Computed values

## InBS3 (Cc)
r2SCAN+rVV10 results
formation energy from the elements: -0.54 eV per atom

## Ti2VGa (P4/mmm)
r2SCAN results
bulk modulus: 117 GPa